| compound | space group | system | method | remark | result |
|---|---|---|---|---|---|
| Sn2TiSe6 | C2/m | - | rVV10 | - | lowest optical phonon at the zone centre (negative if imaginary) -92.75 cm⁻¹ |
| NaSbTi2O6 | C2/m | - | PBEsol+U | - | theoretical smallest direct gap 2.435 eV |
| ZnFeP2O7 | P1 | - | DFT-r2SCAN | - | largest spin moment on one atom 3.477 μB |
| NaAlSnTeSe3 | P1 | at 6 GPa | DFT-r2SCAN | - | longest distance from Sn to its first shell of neighbours 2.692 Å; change in volume -19.80 % |
| YCu2Ga3 | P6/mmm | - | DFT-HSE06 | - | density of states within about 0.2 eV of the Fermi level 0.224 states/eV per atom |
| Ca2P | I41/amd | - | optB88-vdW | - | density of states within about 0.2 eV of the Fermi level 0.937 states/eV per atom |
| Cd4S2SeTe | R3m | - | PET-OMAD-S (machine-learned potential) | - | lowest optical phonon at the zone centre (negative if imaginary) 24.70 cm⁻¹ |
| Pt2AgGa2 | P-3m1 | using the Pt2ZnGa2 cell parameters | DFT-HSE06 | without LO-TO splitting | highest zone-center phonon frequency 224 cm⁻¹ |
| K2PtO2 | Cmc2_1 | - | DFT (LDA) | doubtful: it includes the strain energy of another functional's geometry | formation energy -1.33 eV per atom |
| AgSiF6 | P-1 | - | optB88-vdW | - | theoretical band gap 0.00 eV |
| Zr2N2O | I4/mmm | - | DFT (LDA) | doubtful | hole mass (harmonic mean over directions) 0.740 m_e |
| WAlO4 | Cmmm | (001) plane strained biaxially by +2% | DFT-HSE06 | without LO-TO splitting | highest zone-center phonon frequency 857 cm⁻¹ |
| Ca2Co4Si2GeSb | Amm2 | - | DFT-r2SCAN | - | theoretical band gap 0.00 eV |
| In3Al2P2Bi3 | R3m | on the lattice of In3Al2P2Sb3 | DFT-r2SCAN | - | density of states within about 0.2 eV of the Fermi level 0.062 states/eV per atom |
| HgGe2Sn2Te5 | Imm2 | - | HISS | doubtful: this method may have relaxed the cell to another structure than the given one | density of states within about 0.2 eV of the Fermi level 0.176 states/eV per atom |
| K4BeAs2 | R-3m | - | DD-PBE0+SOC | - | theoretical band gap 2.07 eV |
| Rb2KZrOF5 | I4mm | - | DFT-PBEsol | without LO-TO splitting | highest zone-center phonon frequency 754 cm⁻¹ |
| MgGeAs2 | I-42d | - | Hartree-Fock | - | volume 25.5 Å³ per atom |
| AlGeP | P3m1 | - | PET-OMat-S (machine-learned potential) | - | elastic constant C44 41.34 GPa; Poisson's ratio (Hill average) 0.236; Vickers hardness (empirical estimate) 6.984 GPa; longitudinal speed of sound in a polycrystal 6.364 km/s; transverse speed of sound in a polycrystal 3.740 km/s; elastic Debye temperature 441.4 K |
| La2PbSnO6 | R-3 | - | DFT-r2SCAN | - | lowest optical phonon at the zone centre (negative if imaginary) 80.93 cm⁻¹ |
| MoVS2Se2 | P-6m2 | - | HSE06+D3(BJ) | - | density of states within about 0.2 eV of the Fermi level 0.084 states/eV per atom; spin polarisation near the Fermi level 45.31 %; largest spin moment on one atom 1.086 μB |
| Cd5STe4 | I-4m2 | - | DFT-r2SCAN | - | elastic constant C33 52.64 GPa; elastic constant C44 19.87 GPa; Poisson's ratio (Hill average) 0.352; longitudinal speed of sound in a polycrystal 3.372 km/s; transverse speed of sound in a polycrystal 1.610 km/s; elastic Debye temperature 167.9 K |
| MgSnP2 | I-42d | +1.2% uniaxial strain along [110] | DFT-r2SCAN | - | static dielectric constant 10.7 |
| MgScIrPt | F-43m | - | WC | doubtful | density of states within about 0.2 eV of the Fermi level 0.340 states/eV per atom |